DFT results

- NaMn(SO4)2 (space group C2/m): r²SCAN+U density 3.07 g/cm³, energy above competing phases -16 meV/atom
- Au7As3 (space group Cmc21), spin polarisation off: r²SCAN+rVV10 density 13.76 g/cm³, cohesive energy 3.44 eV/atom, states at Fermi level 0.377 per eV per atom
- CuMnOSe (space group P21/m): r²SCAN+rVV10 density 5.57 g/cm³, energy above competing phases 79 meV/atom, cohesive energy 4.34 eV/atom, states at Fermi level 0.32 per eV per atom
- ordered HgI0.5Cl0.5 (space group P-421m): r²SCAN+rVV10 density 7.20 g/cm³, energy above competing phases 198 meV/atom, cohesive energy 1.38 eV/atom
- LuVBi2 (space group P-3m1): r²SCAN+rVV10 density 10.11 g/cm³, energy above competing phases 100 meV/atom, cohesive energy 4.04 eV/atom, states at Fermi level 0.45 per eV per atom
- K3Na2SiP3 (space group Cmce): LAK density 2.07 g/cm³, energy above competing phases 3 meV/atom
- Zr2CoSi (space group P21/m), spin polarisation off: r²SCAN density 6.46 g/cm³, cohesive energy 5.80 eV/atom, states at Fermi level 0.934 per eV per atom
- W2Mo2Mn (space group P4/nmm): r²SCAN density 13.07 g/cm³, energy above competing phases 9 meV/atom, cohesive energy 6.08 eV/atom, states at Fermi level 0.53 per eV per atom
- NiOsO3(OH) (space group Pm): r²SCAN+U density 8.01 g/cm³, states at Fermi level 0.153 per eV per atom
- BiGaO2 (space group P-1): r²SCAN+rVV10 density 7.74 g/cm³, energy above competing phases 83 meV/atom, cohesive energy 4.37 eV/atom, states at Fermi level 0.00 per eV per atom
- LuCuO3 (space group P-1): r²SCAN+U density 8.03 g/cm³, energy above competing phases 59 meV/atom
- Zr2AgB3 (space group R-3m): r²SCAN density 7.02 g/cm³, energy above competing phases 45 meV/atom, cohesive energy 6.24 eV/atom, states at Fermi level 0.31 per eV per atom
- Sr3La2Sb4 (space group R3): r²SCAN density 5.32 g/cm³, energy above competing phases 65 meV/atom, cohesive energy 3.94 eV/atom
- GeIr2O6 (space group P-31m): r²SCAN density 8.46 g/cm³, energy above competing phases 280 meV/atom, cohesive energy 4.87 eV/atom, states at Fermi level 0.44 per eV per atom
- copper zirconate (space group P21/c): r²SCAN density 6.00 g/cm³, energy above competing phases 52 meV/atom, cohesive energy 6.12 eV/atom
- Ge3SiTe5 (space group P21/c): r²SCAN+rVV10 density 5.45 g/cm³, energy above competing phases 7 meV/atom, cohesive energy 3.35 eV/atom, states at Fermi level 0.03 per eV per atom